Computed values

When AsBaMg$_{2}$P$_{3}$Sr$_{3}$ in Cm, #8 is calculated with DFT (r2SCAN), the formation energy is -1.22 eV per atom.
When As$_{2}$Rh$_{2}$Sr in P3$_{2}$21, #154 (lattice fixed to that of SrRh$_{2}$P$_{2}$) is calculated with DFT (PBEsol), the lowest optical phonon at the zone centre (negative if imaginary) is 82.64 cm⁻¹.
We ran DFT (r2SCAN) on Hf3Ge3N8 in R-3m and found that its lattice constant a is 6.073 Å, its lattice constant c is 15.34 Å, its density is 8.800 g/cm³, its mean distance to the nearest neighbour is 2.036 Å, its shortest distance from Hf to its first shell of neighbours is 2.018 Å and its longest distance from Hf to its first shell of neighbours is 2.159 Å.
We ran MACE-MPA-0 (machine-learned potential) on Ge$_{2}$O$_{7}$ScY in C2, #5 and found that its formation energy is -2.74 eV per atom.